| Crystal | Symmetry | Case | Functional | Remark | Work function [eV] |
|---|---|---|---|---|---|
| Ta₂W₂VC₅(1 1 0) | I4/mmm, No. 139 | 6.5 Å slab | DFT (PBEsol) | - | 4.04 |
| EuRhSi₃(1 0 0) | I4mm, No. 107 | 6.2 Å slab | r2SCAN meta-GGA | - | 3.97 |
| Y₈Al(1 0 1) | I4/mmm, No. 139 | 8.7 Å slab | SCAN+rVV10 | - | 3.10 |
| YScIrZn | - | (110) film, about 10 Å thick, with Hf for the outermost Sc | WC | - | 3.47 |
| Fe₂Al | - | film, in (0001) orientation,, ≈10-Å-thick layer, film plane {111} in the underlying cubic frame, outermost Fe exchanged for Cr | HSE06 hybrid DFT | doubtful | 3.76 |
| IrCoGe₄(1 0 1) | P4/mmm, No. 123 | 6.6 Å slab | HSE06 hybrid DFT | - | 4.82 |
| AlAsO4 | P21 | (100) surface, 13.3 Å film | r2SCAN+D4 | doubtful: a missing or small moment may come from starting with too little spin, or none | 7.52 |
| V₃W(1 1 0) | Fm3̄m, No. 225 | 4.3 Å slab | r2SCAN+SOC | - | 4.72 |
| CoMnS₃(0 1 0) | P2₁/m, No. 11 | 6.5 Å slab | DFT (PBEsol) | doubtful | 5.30 |
| Li₃UO₄(1 0 0) | I4/mmm, No. 139 | 6.7 Å slab | DFT (PBEsol) | doubtful | 2.07 |
| VCo₄Ga₃ | - | film, in (100) orientation,, ≈8-Å-thick layer, film plane {110} in the underlying cubic frame, outermost Co exchanged for Ru | HSE06 hybrid DFT | - | 4.71 |
| VW4Si3 | I4/mcm | (100) surface, 9.6 Å film | HSE12s | - | 4.81 |
| YSc₂Al₆(101̄0) | P6/mmm, No. 191 | 20.1 Å slab | SG4 | - | 4.28 |
| Li₂Ta₃N₅(0 0 1) | C2/m, No. 12 | 9.6 Å slab | r2SCAN+D3(BJ) | - | 3.03 |
| PdAu2In6 | Immm | (001) surface, 6.9 Å film | r2SCAN meta-GGA | - | 4.33 |
| Au₂AgZn(112̄0) | R3̄m, No. 166 | 4.3 Å slab | DFT (PBEsol) | - | 4.58 |